With r²SCAN, we obtain for post-perovskite sodium trifluorozincate an energy separation ΔE to the next valence band of 0.16 eV.
Calculations on Ca$_6$N$_3$H$_2$I [P$\bar{3}$m1] with r²SCAN yield an energy separation ΔE to the next valence band of 0.00 eV.
With r2SCAN+rVV10, we obtain for Ga$_2$SeS [P$\bar{3}$m1] an energy separation ΔE to the next valence band of 0.78 eV.
With r2SCAN+rVV10, we obtain for the rubidium lithium lutetium antimonide Rb$_2$LiLuSb$_2$ [Ibam] an energy separation ΔE to the next valence band of 0.57 eV.
With r²SCAN, we obtain for Ag$_2$TeO$_5$ [Cc] an energy separation ΔE to the next valence band of 0.00 eV.
With r2SCAN+rVV10, we obtain for Cs2HI [R-3m] an energy separation ΔE to the next valence band of 0.92 eV.
With r²SCAN, we obtain for the rubidium actinium tantalum oxide Rb$_3$AcTa$_2$O$_8$ [P$\bar{3}$m1] an energy separation ΔE to the next valence band of 0.00 eV.
With r²SCAN, we obtain for ZnAlPS [R3m] an energy separation ΔE to the next valence band of 0.00 eV.
With r²SCAN, we obtain for Ba$_2$NF [R$\bar{3}$m] an energy separation ΔE to the next valence band of 0.10 eV.
Calculations on the sodium silver protactinium sulfide Na$_2$AgPaS$_4$ [P2/m] with r²SCAN yield an energy separation ΔE to the next valence band of 0.43 eV.
With r²SCAN, we obtain for the cesium potassium mercury fluoride Cs$_3$KHg$_2$F$_8$ [P$\bar{3}$m1] an energy separation ΔE to the next valence band of 0.00 eV.
With r²SCAN, we obtain for CsTaV2O8 [P21/m] an energy separation ΔE to the next valence band of 0.00 eV.